First-principles data

hexagonal GaN, Mg-on-Ga substitution complexed with interstitial Li (Mg_Ga–Li_i) | HSE (remark: shallow levels aren't counted) | only thermodynamically stable charge state 0 e